Simulation summary

crystal & system & method & remark & isotropic ³¹P hyperfine coupling constant [MHz] & ³¹P dipolar HFC A_dip (A∥ = A_iso + 2A_dip) [MHz] \\
\hline
3C-gallium(III) phosphide & gallium-site cadmium complexed with gallium-site magnesium, charge -1, spin 1/2, about Cs symmetry, nucleus: P with 2 Ga at 2.30 to 2.31 Å, 1 Mg at 2.49 Å and 1 Cd at 2.52 Å, with the most spin & DD-PBE0 on HSE06 geometries & the isotropic part lacks core polarization & 43.2 & 106 \\